Calculated properties

## gas-phase dissociation Te(NMe2)2⁺ → Te(NMe2) + NMe2⁺
ωB97M-V//ωB97X-D3(BJ) results
remark: not checked against measurements; a ground state's spin is unsure; the ion is taken intact, though it has a lower isomer
dissociation energy at 0 K: 3.42 eV

## bare GaAs(001)-β2(2×4), reaction P2(g) → P2* (adsorption of a growth species), slab model with a 2.55 nm² lateral cell
rev-vdW-DF2//r2SCAN+rVV10 results
remark: not checked against measurements
adsorption energy (negative if bound): -1.02 eV

## solid Zr(C8H13O3)4 (C8H13O3 has SMILES CC([O-])=CC(=O)OC(C)(C)C), molecular crystal, space group I41/a, Z = 2 in the primitive cell
r2SCAN-D4//rev-vdW-DF2 results
remark: the same calculation in rev-vdW-DF2 missed its lab check on differences between like compounds
static sublimation energy (no vibrations): 176.1 kJ/mol
sublimation enthalpy at 298 K: 171.9 kJ/mol
D4 dispersion part of the static sublimation energy: 117.7 kJ/mol

## ZnO (zinc oxide), substitutional phosphorus on the oxygen site (P_O), q = -1, defect density 1×10²⁰ cm⁻³, without phonon-carrier scattering
PBEsol (partly with r2SCAN force constants) + T-matrix and Boltzmann transport results
remark: the same calculation in r2SCAN missed its lab check on dopants that give free carriers; the defect's scattering is probably a little low; the change in the bonds probably reaches beyond the atoms calculated
mean phonon-defect scattering rate from the force-constant change alone (1.5 THz): 4.7 ns⁻¹
mean phonon-defect scattering rate from the force-constant change alone (2 THz): 27 ns⁻¹
mean phonon-defect scattering rate from the force-constant change alone (3 THz): 48 ns⁻¹
mean phonon-defect scattering rate from the force-constant change alone (4 THz): 49 ns⁻¹